First-principles data

## Co₂RhSi₂Y in Imma
r2SCAN meta-GGA results
ε2^inter(3 eV): 12
ε2^inter(5 eV): 8.1